Simulation summary

## amorphous SiO2 with 4.1×10¹⁴ OH/cm², reaction WF6 → WF5* + F* at a full inhibitor layer of (dimethylamino)trimethylsilane (bound by SiMe3(NMe2) + H* → SiC3H9* + C2H7N; 2.8 per nm²), less one molecule per cell,, A = 1.45 nm², P = 10 Pa
transition-state theory on r2SCAN+rVV10 results
remark: not checked against measurements; an unconfirmed saddle; one patch of a glass that a learned potential made; the slab has a lower form; with estimated vibrations
log10 of the pre-exponential factor for the reaction from the adsorbed state in s⁻¹ at 400 °C: 10.6
lg(k/s⁻¹) for the reaction starting from the adsorbed state, 400 °C: 6.9

## bare Ru(0001), reaction MoO2Cl2 → MoO2Cl* + Cl* at a full inhibitor layer of ethanol (bound by EtOH → C2H5O* + ½ H2; 5.7 per nm²), 1.57 nm² cell, gas at 10 Pa
transition-state theory on r2SCAN+rVV10 results
remark: not checked against measurements; from a constrained structure, not a true saddle; the adsorbed precursor is ionized, so this holds only at about one per cell; the inhibitors move aside, over an unknown barrier; the top may be a constrained point on the way into the layer; with estimated vibrations
log10 of the pre-exponential factor for the reaction from the adsorbed state in s⁻¹ at 400 °C: 12.2
lg(k/s⁻¹) for the reaction starting from the adsorbed state, 400 °C: 7.4

## H-terminated Si(100)-(2×1), one H per surface dimer atom, reaction BuPO3H2 → O2P(OH)Bu* + H* (by O-H scission, opening one of the surface's Si-Si bonds; BuPO3H2 = butylphosphonic acid), A = 1.18 nm², P = 10 Pa
transition-state theory on r2SCAN+rVV10 results
remark: this method missed its lab check on sticking probabilities; a lower path may exist; with estimated vibrations
log10 of the pre-exponential factor for the reaction from the adsorbed state in s⁻¹ at 250 °C: 11.9
lg(k/s⁻¹) for the reaction starting from the adsorbed state, 250 °C: 2.0

## amorphous Si3N4 surface with 4.3 NH2 nm⁻² and 4.3 NH nm⁻², reaction N-[C3H7Cl2Si]* + Hf(NMe2)4 → N-Hf(NMe2)3* + [C3H7Cl2Si]NMe2 (Hf(NMe2)4 = tetrakis(dimethylamido)hafnium) at a full inhibitor layer of trichloro(propyl)silane (bound by Si(nPr)Cl3 + H* → SiC3H7Cl2* + HCl; 2.6 per nm²), A = 1.16 nm², P = 10 Pa
transition-state theory on r2SCAN+rVV10 results
remark: not checked against measurements; from a constrained structure, not a true saddle; its edge-sharing tetrahedra may be unusually reactive; one patch of a glass that a learned potential made; the slab has a lower form; with estimated vibrations
log10 of the pre-exponential factor for the reaction from the adsorbed state in s⁻¹ at 250 °C: 8.6
lg(k/s⁻¹) for the reaction starting from the adsorbed state, 250 °C: -45.5

## bare tungsten(110), reaction SiMe2(nBu)(NMe2) → SiMe2(nBu)* + NMe2* (SiMe2(nBu)(NMe2) = butyl(dimethylamino)dimethylsilane), A = 1.13 nm², P = 10 Pa
transition-state theory on r2SCAN+rVV10 results
remark: this method missed its lab check on sticking probabilities; a lower path may exist; crowded by its periodic images; with estimated vibrations
log10 of the pre-exponential factor for the reaction from the adsorbed state in s⁻¹ at 250 °C: 12.0
lg(k/s⁻¹) for the reaction starting from the adsorbed state, 250 °C: 7.7

## bare molybdenum(110), reaction BuNH2 → C4H10N* + H* (by N-H scission; BuNH2 = butylamine), A = 1.12 nm², P = 10 Pa
transition-state theory on r2SCAN+rVV10 results
remark: this method missed its lab check on sticking probabilities; with estimated vibrations
log10 of the pre-exponential factor for the reaction from the adsorbed state in s⁻¹ at 250 °C: 13.1
lg(k/s⁻¹) for the reaction starting from the adsorbed state, 250 °C: 7.2

## amorphous Al2O3 with 7.2 OH per nm², reaction Ru(tmm)(CO)3 → Ru(tmm)(CO)2* + CO (Ru(tmm)(CO)3 = tricarbonyl(trimethylenemethane)ruthenium) at a full inhibitor layer of ethanol (bound by EtOH + OH* → C2H5O* + H2O; 5.4 per nm²), 1.11 nm² cell, gas at 10 Pa
transition-state theory on r2SCAN+rVV10 results
remark: not checked against measurements; from a constrained structure, not a true saddle; one patch of a glass that a learned potential made; the slab has a lower form; with estimated vibrations
log10 of the pre-exponential factor for the reaction from the adsorbed state in s⁻¹ at 250 °C: 13.4
lg(k/s⁻¹) for the reaction starting from the adsorbed state, 250 °C: -32.9

## amorphous HfO2 with 6.7 OH per nm², reaction O-H* + HfCp2Me2 → O-Hf(C5H5)2Me* + CH4 (HfCp2Me2 = bis(cyclopentadienyl)dimethylhafnium) at a full inhibitor layer of aniline (bound by aniline + OH* → C6H6N* + H2O; 4.2 per nm²), 1.19 nm² cell, gas at 10 Pa
transition-state theory on r2SCAN+rVV10 results
remark: not checked against measurements; from a constrained structure, not a true saddle; one patch of a glass that a learned potential made; with estimated vibrations
log10 of the pre-exponential factor for the reaction from the adsorbed state in s⁻¹ at 250 °C: 11.3
lg(k/s⁻¹) for the reaction starting from the adsorbed state, 250 °C: -44.9